DFT results

compound, symmetry, theory, density [g/cm³], energy above competing phases [meV/atom], cohesive energy [eV/atom], states at Fermi level [per eV per atom]
orthorhombic YCu2Si, Pnma, DFT (r2SCAN), 6.29, 104, 4.59, 0.40